First-principles data

We ran hybrid DFT (HSE06) on CoCuPd8 (Cmmm) (at 9 GPa) and found that its theoretical Eg is 0.00 eV.
When Sr2AgAl (Fm-3m) is calculated with hybrid DFT (HSE06) (remark: doubtful: it includes the strain energy of another functional's geometry), the formation enthalpy is -0.12 eV/atom.
We ran WC on AgErS2 (R-3m) (constrained to the KErS2 lattice) and found that its density of states N(E) averaged over approximately EF ± 0.2 eV is 4.076 states/eV per atom, its Fermi-surface average of vF is 0.277 10⁵ m/s, its spin polarization near the Fermi level is -97.46 % and its maximum site-projected spin moment is 2.660 μB.
We ran BEEF-vdW on W2S (P4/nmm) and found that its lowest zone-center optical phonon frequency (negative if imaginary) is 65.26 cm⁻¹.
We ran r2SCAN+D3(BJ)-ATM on RbLiBr2 (Immm) (at 4.5 GPa) and found that its static εr is 4.9.
We ran hybrid DFT (HSE06) on In5N2AsSb2 (R3m) and found that its formation enthalpy is 0.22 eV/atom.
We ran SCAN+rVV10 on ZrAuGa (P6_3mc) and found that its formation enthalpy is -0.89 eV/atom.
We ran HISS on Ag2Te2Se (C2/m) (+3.6% shear strain between [100] and [010]) and found that its density of states N(E) averaged over approximately EF ± 0.2 eV is 0.336 states/eV per atom, its strain energy is 0.805 meV/atom and its shear stress is 0.266 GPa.
We ran HSE06+D3(BJ) on In4SSe3Te2 (R3m) and found that its formation enthalpy is -0.52 eV/atom.
We ran HSE06+BSE on FrCs2TaO4 (I-42m) and found that its binding energy E_bind of the lowest momentum-direct exciton is 0.753 eV and its index of refraction n at a wavelength of 589 nm accounting for electron-hole attraction is 1.788.
When MgZn2S3 (P3m1) (constrained to the MgZn2Se3 lattice) is calculated with HSE06+BSE, the index of refraction n at a wavelength of 589 nm accounting for electron-hole attraction is 2.567.
We ran DFT (LDA) on GaBP2 (R3m) ((0001) plane strained biaxially by +3%, remaining dimensions unchanged) and found that its theoretical minimum direct energy gap is 0.983 eV.